Relaxed structures from a DFT study of atomic H adsorbed on Si-terminated MnP-type RhSi(011) (axes b < a < c) precovered with 8.8 Cl per nm²

They can include metastable forms and reference structures, such as a clean host or a free molecule. Learned potentials proposed many of the starting structures, and made any amorphous part.

A slab (Cl14HRh48Si48), relaxed in rev-vdW-DF2 with the first 48 atoms held:
111
Lattice="13.2151 0 0 -5.5688 11.9845 0 0 0 22.5" pbc="T T F"
Si 12.645 1.027 6
Si 5.431 1.414 6
Si 7.949 4.023 6
Si 0.735 4.41 6
Si 3.253 7.019 6
Si 9.255 7.406 6
Si -1.443 10.016 6
Si 4.559 10.403 6
Rh 10.353 0.718 6.726
Rh 1.421 2.201 6.726
Rh 5.657 3.714 6.726
Rh 9.94 5.197 6.726
Rh 0.961 6.71 6.726
Rh 5.244 8.194 6.726
Rh -3.735 9.707 6.726
Rh 0.548 11.19 6.726
Rh 3.475 0.243 6.992
Rh 7.711 1.756 6.992
Rh -1.221 3.239 6.992
Rh 3.015 4.752 6.992
Rh 7.298 6.235 6.992
Rh -1.681 7.748 6.992
Rh 2.602 9.231 6.992
Rh 6.838 10.744 6.992
Si 3.701 2.543 7.718
Si 9.702 2.93 7.718
Si -0.995 5.539 7.718
Si 5.006 5.926 7.718
Si 7.524 8.535 7.718
Si 0.31 8.922 7.718
Si 2.828 11.531 7.718
Si -4.386 11.918 7.718
Si 0.161 2.173 8.795
Si 6.162 2.559 8.795
Si 8.68 5.169 8.795
Si 1.466 5.556 8.795
Si 3.984 8.165 8.795
Si -3.23 8.552 8.795
Si -0.712 11.161 8.795
Si 5.289 11.548 8.795
Rh 6.848 0.35 9.521
Rh 11.084 1.863 9.521
Rh 2.152 3.346 9.521
Rh 6.388 4.859 9.521
Rh -2.544 6.343 9.521
Rh 1.692 7.856 9.521
Rh 5.975 9.339 9.521
Rh -3.004 10.852 9.521
Rh 3.362 10.394 9.716
Rh 4.234 1.404 9.785
Rh 8.45 2.932 9.799
Rh -0.463 4.402 9.79
Rh 3.739 5.912 9.756
Rh 8.057 7.388 9.794
Rh -0.951 8.927 9.792
Rh 7.578 11.927 9.761
Si 9.098 0.707 10.513
Si 1.957 1.066 10.502
Si 4.41 3.723 10.508
Si 10.477 4.063 10.525
Si -0.286 6.728 10.514
Si 5.771 7.059 10.506
Si 8.249 9.706 10.467
Si 1.084 10.069 10.462
Si 5.644 0.402 11.594
Si 11.615 0.797 11.62
Si 0.951 3.391 11.591
Si 6.956 3.811 11.606
Si 9.491 6.403 11.612
Si 2.268 6.823 11.645
Si -2.466 9.781 11.604
Si 4.734 9.395 11.66
Rh 2.429 9.143 12.161
Rh 6.725 10.57 12.218
Rh 3.342 0.083 12.293
Rh 7.616 1.573 12.31
Rh -1.342 3.082 12.303
Rh 2.937 4.579 12.268
Rh 7.184 6.095 12.334
Rh -1.751 7.58 12.327
Rh 4.53 7.12 12.434
Rh 0.696 1.142 12.468
Rh 5.004 2.617 12.487
Rh 9.23 4.146 12.508
Rh 0.308 5.582 12.455
Rh 8.806 8.613 12.486
Rh -0.184 10.138 12.469
Rh 4.122 11.626 12.476
Si 9.823 1.936 13.347
Si 2.773 2.228 13.336
Si 5.14 4.947 13.302
Si -1.908 5.242 13.347
Si 0.54 7.966 13.297
Si 6.503 8.326 13.284
Si -4.328 10.94 13.33
Si 1.892 11.19 13.305
H 6.231 10.878 13.707
Cl 6.377 1.93 14.398
Cl -0.477 2.085 14.384
Cl 1.69 4.943 14.359
Cl 8.053 5.146 14.415
Cl -3.016 7.981 14.399
Cl -1.349 11.088 14.382
Cl 6.207 8.432 15.326
Cl 9.737 1.892 15.411
Cl 2.828 2.13 15.396
Cl 4.959 5.061 15.357
Cl -1.837 5.154 15.408
Cl 0.647 7.925 15.357
Cl -4.443 10.948 15.391
Cl 2.13 11.052 15.352

A slab (Cl14HRh48Si48), relaxed in rev-vdW-DF2 with the first 48 atoms held:
111
Lattice="13.2151 0 0 -5.5688 11.9845 0 0 0 22.5" pbc="T T F"
Si 12.645 1.027 6
Si 5.431 1.414 6
Si 7.949 4.023 6
Si 0.735 4.41 6
Si 3.253 7.019 6
Si 9.255 7.406 6
Si -1.443 10.016 6
Si 4.559 10.403 6
Rh 10.353 0.718 6.726
Rh 1.421 2.201 6.726
Rh 5.657 3.714 6.726
Rh 9.94 5.197 6.726
Rh 0.961 6.71 6.726
Rh 5.244 8.194 6.726
Rh -3.735 9.707 6.726
Rh 0.548 11.19 6.726
Rh 3.475 0.243 6.992
Rh 7.711 1.756 6.992
Rh -1.221 3.239 6.992
Rh 3.015 4.752 6.992
Rh 7.298 6.235 6.992
Rh -1.681 7.748 6.992
Rh 2.602 9.231 6.992
Rh 6.838 10.744 6.992
Si 3.701 2.543 7.718
Si 9.702 2.93 7.718
Si -0.995 5.539 7.718
Si 5.006 5.926 7.718
Si 7.524 8.535 7.718
Si 0.31 8.922 7.718
Si 2.828 11.531 7.718
Si -4.386 11.918 7.718
Si 0.161 2.173 8.795
Si 6.162 2.559 8.795
Si 8.68 5.169 8.795
Si 1.466 5.556 8.795
Si 3.984 8.165 8.795
Si -3.23 8.552 8.795
Si -0.712 11.161 8.795
Si 5.289 11.548 8.795
Rh 6.848 0.35 9.521
Rh 11.084 1.863 9.521
Rh 2.152 3.346 9.521
Rh 6.388 4.859 9.521
Rh -2.544 6.343 9.521
Rh 1.692 7.856 9.521
Rh 5.975 9.339 9.521
Rh -3.004 10.852 9.521
Rh 8.451 2.951 9.749
Rh 4.223 1.394 9.756
Rh -0.464 4.407 9.794
Rh 3.748 5.93 9.799
Rh 8.055 7.391 9.782
Rh -0.95 8.929 9.788
Rh 3.35 10.388 9.772
Rh 7.575 11.927 9.755
Si 9.095 0.727 10.491
Si 1.947 1.076 10.495
Si 4.396 3.714 10.519
Si 10.467 4.065 10.517
Si -0.302 6.727 10.517
Si 5.776 7.067 10.514
Si 8.239 9.715 10.465
Si 1.078 10.08 10.503
Si 5.664 0.465 11.645
Si 11.617 0.797 11.608
Si 0.945 3.411 11.596
Si 9.465 6.39 11.599
Si 2.234 6.813 11.608
Si 4.753 9.405 11.608
Si -2.473 9.786 11.596
Si 6.936 3.775 11.654
Rh 3.347 0.11 12.249
Rh 7.701 1.563 12.212
Rh 6.722 10.553 12.227
Rh -1.345 3.087 12.295
Rh 2.903 4.585 12.322
Rh 7.167 6.104 12.299
Rh -1.79 7.57 12.305
Rh 2.466 9.132 12.3
Rh -0.218 10.128 12.446
Rh 0.681 1.136 12.47
Rh 4.982 2.65 12.471
Rh 9.216 4.139 12.497
Rh 0.297 5.631 12.492
Rh 4.49 7.133 12.476
Rh 8.81 8.627 12.47
Rh 4.151 11.625 12.502
Si 2.733 2.243 13.293
Si 5.127 4.946 13.337
Si -1.934 5.233 13.349
Si 0.41 7.982 13.333
Si 6.551 8.312 13.312
Si -4.359 10.946 13.347
Si 1.832 11.341 13.279
Si 9.783 1.941 13.37
H 5.728 11.04 13.52
Cl -1.387 11.115 14.346
Cl -0.5 2.087 14.379
Cl 1.67 4.974 14.401
Cl 8.036 5.142 14.391
Cl -3.049 7.965 14.385
Cl 3.366 8.203 14.383
Cl 2.911 2.124 15.347
Cl 1.801 11.381 15.342
Cl 9.692 1.933 15.431
Cl 5.039 4.906 15.4
Cl -1.874 5.138 15.409
Cl 0.316 8.006 15.393
Cl 6.516 8.346 15.373
Cl -4.442 10.987 15.405

A slab (Cl14HRh48Si48), relaxed in rev-vdW-DF2 with the first 48 atoms held:
111
Lattice="13.2151 0 0 -5.5688 11.9845 0 0 0 22.5" pbc="T T F"
Si 12.645 1.027 6
Si 5.431 1.414 6
Si 7.949 4.023 6
Si 0.735 4.41 6
Si 3.253 7.019 6
Si 9.255 7.406 6
Si -1.443 10.016 6
Si 4.559 10.403 6
Rh 10.353 0.718 6.726
Rh 1.421 2.201 6.726
Rh 5.657 3.714 6.726
Rh 9.94 5.197 6.726
Rh 0.961 6.71 6.726
Rh 5.244 8.194 6.726
Rh -3.735 9.707 6.726
Rh 0.548 11.19 6.726
Rh 3.475 0.243 6.992
Rh 7.711 1.756 6.992
Rh -1.221 3.239 6.992
Rh 3.015 4.752 6.992
Rh 7.298 6.235 6.992
Rh -1.681 7.748 6.992
Rh 2.602 9.231 6.992
Rh 6.838 10.744 6.992
Si 3.701 2.543 7.718
Si 9.702 2.93 7.718
Si -0.995 5.539 7.718
Si 5.006 5.926 7.718
Si 7.524 8.535 7.718
Si 0.31 8.922 7.718
Si 2.828 11.531 7.718
Si -4.386 11.918 7.718
Si 0.161 2.173 8.795
Si 6.162 2.559 8.795
Si 8.68 5.169 8.795
Si 1.466 5.556 8.795
Si 3.984 8.165 8.795
Si -3.23 8.552 8.795
Si -0.712 11.161 8.795
Si 5.289 11.548 8.795
Rh 6.848 0.35 9.521
Rh 11.084 1.863 9.521
Rh 2.152 3.346 9.521
Rh 6.388 4.859 9.521
Rh -2.544 6.343 9.521
Rh 1.692 7.856 9.521
Rh 5.975 9.339 9.521
Rh -3.004 10.852 9.521
Rh 8.447 2.952 9.737
Rh 4.222 1.384 9.755
Rh -0.48 4.393 9.759
Rh 3.753 5.936 9.774
Rh 8.055 7.4 9.783
Rh -0.945 8.925 9.799
Rh 3.362 10.395 9.794
Rh 7.569 11.92 9.785
Si 9.09 0.742 10.479
Si 1.951 1.082 10.492
Si 4.417 3.71 10.462
Si 10.459 4.072 10.494
Si -0.301 6.707 10.521
Si 5.774 7.06 10.507
Si 8.22 9.718 10.516
Si 1.081 10.074 10.522
Si 11.613 0.789 11.593
Si 0.925 3.439 11.604
Si 6.918 3.763 11.649
Si 9.465 6.403 11.592
Si 2.225 6.817 11.634
Si 4.768 9.386 11.6
Si -2.459 9.797 11.602
Si 5.665 0.45 11.653
Rh 7.683 1.566 12.195
Rh 3.343 0.131 12.274
Rh -1.356 3.103 12.253
Rh 2.877 4.588 12.255
Rh 7.17 6.081 12.277
Rh -1.783 7.572 12.319
Rh 2.473 9.114 12.324
Rh 6.739 10.556 12.303
Rh 0.66 1.134 12.443
Rh 4.958 2.645 12.435
Rh 9.206 4.138 12.474
Rh 0.294 5.657 12.49
Rh 4.508 7.13 12.483
Rh 8.823 8.621 12.49
Rh -0.211 10.13 12.47
Rh 4.132 11.609 12.475
Si 2.689 2.324 13.262
Si 5.081 4.923 13.319
Si -1.961 5.245 13.297
Si 0.429 7.962 13.346
Si 6.587 8.219 13.338
Si -4.282 10.969 13.334
Si 1.853 11.347 13.312
Si 9.747 1.962 13.353
H 2.344 4.916 13.729
Cl -0.493 2.139 14.347
Cl 8.027 5.11 14.374
Cl -3.024 7.96 14.403
Cl 3.352 8.126 14.398
Cl 5.482 10.961 14.386
Cl -1.352 11.181 14.368
Cl 2.726 2.319 15.325
Cl 9.668 2.001 15.411
Cl 5.015 4.867 15.381
Cl -1.77 5.123 15.351
Cl 0.344 7.928 15.41
Cl 6.636 8.12 15.398
Cl -4.388 10.991 15.394
Cl 1.788 11.395 15.374

A slab (Cl14HRh48Si48), relaxed in rev-vdW-DF2 with the first 48 atoms held:
111
Lattice="13.2151 0 0 -5.5688 11.9845 0 0 0 22.5" pbc="T T F"
Si 12.645 1.027 6
Si 5.431 1.414 6
Si 7.949 4.023 6
Si 0.735 4.41 6
Si 3.253 7.019 6
Si 9.255 7.406 6
Si -1.443 10.016 6
Si 4.559 10.403 6
Rh 10.353 0.718 6.726
Rh 1.421 2.201 6.726
Rh 5.657 3.714 6.726
Rh 9.94 5.197 6.726
Rh 0.961 6.71 6.726
Rh 5.244 8.194 6.726
Rh -3.735 9.707 6.726
Rh 0.548 11.19 6.726
Rh 3.475 0.243 6.992
Rh 7.711 1.756 6.992
Rh -1.221 3.239 6.992
Rh 3.015 4.752 6.992
Rh 7.298 6.235 6.992
Rh -1.681 7.748 6.992
Rh 2.602 9.231 6.992
Rh 6.838 10.744 6.992
Si 3.701 2.543 7.718
Si 9.702 2.93 7.718
Si -0.995 5.539 7.718
Si 5.006 5.926 7.718
Si 7.524 8.535 7.718
Si 0.31 8.922 7.718
Si 2.828 11.531 7.718
Si -4.386 11.918 7.718
Si 0.161 2.173 8.795
Si 6.162 2.559 8.795
Si 8.68 5.169 8.795
Si 1.466 5.556 8.795
Si 3.984 8.165 8.795
Si -3.23 8.552 8.795
Si -0.712 11.161 8.795
Si 5.289 11.548 8.795
Rh 6.848 0.35 9.521
Rh 11.084 1.863 9.521
Rh 2.152 3.346 9.521
Rh 6.388 4.859 9.521
Rh -2.544 6.343 9.521
Rh 1.692 7.856 9.521
Rh 5.975 9.339 9.521
Rh -3.004 10.852 9.521
Rh -0.449 4.413 9.737
Rh 7.57 11.912 9.739
Rh 4.235 1.407 9.797
Rh 8.445 2.933 9.803
Rh 3.749 5.928 9.785
Rh 8.057 7.387 9.783
Rh -0.946 8.926 9.789
Rh 3.344 10.379 9.756
Si 9.108 0.717 10.518
Si 1.946 1.061 10.504
Si 4.402 3.723 10.523
Si 10.484 4.066 10.487
Si -0.296 6.714 10.508
Si 5.781 7.065 10.505
Si 8.253 9.708 10.452
Si 1.078 10.064 10.507
Si 5.67 0.427 11.608
Si 0.928 3.381 11.643
Si 6.942 3.806 11.612
Si 9.47 6.38 11.601
Si 2.231 6.786 11.592
Si 4.755 9.412 11.604
Si -2.446 9.79 11.595
Si 11.652 0.837 11.671
Rh -1.38 3.155 12.196
Rh 6.731 10.573 12.206
Rh 3.362 0.082 12.309
Rh 2.919 4.574 12.291
Rh 7.163 6.1 12.313
Rh -1.784 7.571 12.295
Rh 2.473 9.094 12.27
Rh 0.717 1.129 12.447
Rh 7.65 1.592 12.352
Rh 5.003 2.623 12.507
Rh 9.216 4.147 12.5
Rh 0.298 5.621 12.486
Rh 4.498 7.133 12.454
Rh 8.811 8.613 12.46
Rh -0.168 10.139 12.491
Rh 4.13 11.609 12.456
Si 9.967 1.949 13.296
Si 2.733 2.235 13.33
Si 5.111 4.971 13.344
Si 0.409 7.953 13.343
Si 6.553 8.316 13.293
Si -4.297 10.923 13.285
Si 1.894 11.251 13.305
Si -1.912 5.191 13.359
H 6.197 10.842 13.692
Cl 6.403 1.989 14.424
Cl 1.673 4.956 14.384
Cl 8.055 5.138 14.399
Cl -3.041 7.951 14.379
Cl 3.342 8.126 14.361
Cl -1.362 11.103 14.396
Cl 10.272 1.695 15.324
Cl -4.506 11.066 15.335
Cl 2.712 2.136 15.393
Cl 4.998 4.995 15.404
Cl -1.849 5.095 15.418
Cl 0.302 7.971 15.403
Cl 6.505 8.368 15.354
Cl 2.085 11.141 15.36

A slab (Cl14HRh48Si48), relaxed in rev-vdW-DF2 with the first 48 atoms held:
111
Lattice="13.2151 0 0 -5.5688 11.9845 0 0 0 22.5" pbc="T T F"
Si 12.645 1.027 6
Si 5.431 1.414 6
Si 7.949 4.023 6
Si 0.735 4.41 6
Si 3.253 7.019 6
Si 9.255 7.406 6
Si -1.443 10.016 6
Si 4.559 10.403 6
Rh 10.353 0.718 6.726
Rh 1.421 2.201 6.726
Rh 5.657 3.714 6.726
Rh 9.94 5.197 6.726
Rh 0.961 6.71 6.726
Rh 5.244 8.194 6.726
Rh -3.735 9.707 6.726
Rh 0.548 11.19 6.726
Rh 3.475 0.243 6.992
Rh 7.711 1.756 6.992
Rh -1.221 3.239 6.992
Rh 3.015 4.752 6.992
Rh 7.298 6.235 6.992
Rh -1.681 7.748 6.992
Rh 2.602 9.231 6.992
Rh 6.838 10.744 6.992
Si 3.701 2.543 7.718
Si 9.702 2.93 7.718
Si -0.995 5.539 7.718
Si 5.006 5.926 7.718
Si 7.524 8.535 7.718
Si 0.31 8.922 7.718
Si 2.828 11.531 7.718
Si -4.386 11.918 7.718
Si 0.161 2.173 8.795
Si 6.162 2.559 8.795
Si 8.68 5.169 8.795
Si 1.466 5.556 8.795
Si 3.984 8.165 8.795
Si -3.23 8.552 8.795
Si -0.712 11.161 8.795
Si 5.289 11.548 8.795
Rh 6.848 0.35 9.521
Rh 11.084 1.863 9.521
Rh 2.152 3.346 9.521
Rh 6.388 4.859 9.521
Rh -2.544 6.343 9.521
Rh 1.692 7.856 9.521
Rh 5.975 9.339 9.521
Rh -3.004 10.852 9.521
Rh 3.362 10.394 9.716
Rh 4.234 1.404 9.785
Rh 8.45 2.932 9.798
Rh -0.463 4.403 9.79
Rh 3.739 5.912 9.756
Rh 8.056 7.388 9.794
Rh -0.951 8.927 9.792
Rh 7.578 11.927 9.76
Si 9.098 0.707 10.513
Si 1.957 1.066 10.502
Si 4.41 3.723 10.508
Si 10.477 4.064 10.525
Si -0.285 6.728 10.514
Si 5.771 7.059 10.505
Si 8.249 9.706 10.467
Si 1.084 10.069 10.463
Si 5.645 0.403 11.595
Si 11.615 0.797 11.62
Si 0.951 3.391 11.592
Si 6.956 3.812 11.606
Si 9.491 6.404 11.613
Si 2.268 6.824 11.646
Si -2.466 9.782 11.604
Si 4.735 9.395 11.661
Rh 2.429 9.143 12.161
Rh 6.725 10.571 12.218
Rh 3.342 0.084 12.292
Rh 7.618 1.575 12.311
Rh -1.342 3.083 12.303
Rh 2.937 4.58 12.268
Rh 7.185 6.095 12.335
Rh -1.751 7.58 12.327
Rh 4.53 7.119 12.435
Rh 0.696 1.142 12.468
Rh 5.005 2.617 12.487
Rh 9.23 4.146 12.509
Rh 0.308 5.583 12.456
Rh 8.806 8.614 12.487
Rh -0.184 10.139 12.469
Rh 4.121 11.625 12.475
Si 9.826 1.936 13.348
Si 2.773 2.229 13.336
Si 5.14 4.948 13.303
Si -1.907 5.243 13.348
Si 0.54 7.967 13.298
Si 6.503 8.327 13.284
Si -4.327 10.941 13.331
Si 1.892 11.189 13.308
H 6.233 10.882 13.706
Cl 6.379 1.932 14.398
Cl -0.475 2.088 14.384
Cl 1.692 4.946 14.359
Cl 8.053 5.147 14.415
Cl -3.015 7.982 14.4
Cl -1.348 11.09 14.381
Cl 6.207 8.433 15.326
Cl 9.739 1.889 15.411
Cl 2.829 2.131 15.396
Cl 4.96 5.062 15.357
Cl -1.836 5.155 15.409
Cl 0.645 7.926 15.357
Cl -4.441 10.95 15.391
Cl 2.127 11.054 15.355

A slab (Cl14Rh48Si48), relaxed in rev-vdW-DF2 with the first 48 atoms held:
110
Lattice="13.2151 0 0 -5.5688 11.9845 0 0 0 22.5" pbc="T T F"
Si 12.645 1.027 6
Si 5.431 1.414 6
Si 7.949 4.023 6
Si 0.735 4.41 6
Si 3.253 7.019 6
Si 9.255 7.406 6
Si -1.443 10.016 6
Si 4.559 10.403 6
Rh 10.353 0.718 6.726
Rh 1.421 2.201 6.726
Rh 5.657 3.714 6.726
Rh 9.94 5.197 6.726
Rh 0.961 6.71 6.726
Rh 5.244 8.194 6.726
Rh -3.735 9.707 6.726
Rh 0.548 11.19 6.726
Rh 3.475 0.243 6.992
Rh 7.711 1.756 6.992
Rh -1.221 3.239 6.992
Rh 3.015 4.752 6.992
Rh 7.298 6.235 6.992
Rh -1.681 7.748 6.992
Rh 2.602 9.231 6.992
Rh 6.838 10.744 6.992
Si 3.701 2.543 7.718
Si 9.702 2.93 7.718
Si -0.995 5.539 7.718
Si 5.006 5.926 7.718
Si 7.524 8.535 7.718
Si 0.31 8.922 7.718
Si 2.828 11.531 7.718
Si -4.386 11.918 7.718
Si 0.161 2.173 8.795
Si 6.162 2.559 8.795
Si 8.68 5.169 8.795
Si 1.466 5.556 8.795
Si 3.984 8.165 8.795
Si -3.23 8.552 8.795
Si -0.712 11.161 8.795
Si 5.289 11.548 8.795
Rh 6.848 0.35 9.521
Rh 11.084 1.863 9.521
Rh 2.152 3.346 9.521
Rh 6.388 4.859 9.521
Rh -2.544 6.343 9.521
Rh 1.692 7.856 9.521
Rh 5.975 9.339 9.521
Rh -3.004 10.852 9.521
Rh 3.367 10.392 9.712
Rh 7.577 11.94 9.735
Rh 4.234 1.408 9.789
Rh 8.449 2.937 9.799
Rh -0.461 4.403 9.785
Rh 3.74 5.915 9.755
Rh 8.06 7.396 9.803
Rh -0.949 8.929 9.791
Si 9.1 0.714 10.508
Si 1.952 1.065 10.509
Si 4.41 3.726 10.507
Si 10.479 4.064 10.523
Si -0.283 6.728 10.514
Si 5.772 7.066 10.513
Si 8.224 9.722 10.484
Si 1.089 10.068 10.465
Si 5.646 0.408 11.597
Si 11.627 0.769 11.645
Si 0.954 3.389 11.593
Si 6.956 3.826 11.609
Si 9.493 6.406 11.615
Si 2.273 6.828 11.647
Si -2.466 9.78 11.604
Si 4.773 9.419 11.697
Rh 2.442 9.147 12.162
Rh 6.824 10.558 12.185
Rh 3.346 0.083 12.294
Rh 7.611 1.588 12.308
Rh -1.343 3.081 12.291
Rh 2.942 4.583 12.267
Rh -1.737 7.575 12.327
Rh 7.188 6.108 12.351
Rh 4.53 7.127 12.439
Rh 0.706 1.147 12.486
Rh 5.004 2.625 12.489
Rh 9.231 4.147 12.508
Rh 0.316 5.582 12.454
Rh 8.831 8.609 12.5
Rh -0.179 10.139 12.468
Rh 4.109 11.62 12.454
Si 9.829 1.925 13.335
Si 2.777 2.232 13.343
Si 5.143 4.96 13.303
Si -1.9 5.239 13.345
Si 0.549 7.969 13.296
Si 6.51 8.356 13.287
Si 1.894 11.187 13.309
Si -4.328 10.943 13.358
Cl 6.382 1.946 14.394
Cl -0.475 2.109 14.385
Cl 1.696 4.944 14.358
Cl 8.065 5.151 14.422
Cl -2.995 7.983 14.404
Cl -1.346 11.09 14.381
Cl 6.15 8.528 15.315
Cl 9.743 1.873 15.398
Cl 2.841 2.135 15.403
Cl -1.829 5.149 15.406
Cl 4.965 5.086 15.357
Cl 0.661 7.926 15.354
Cl -4.442 10.958 15.417
Cl 2.115 11.061 15.357
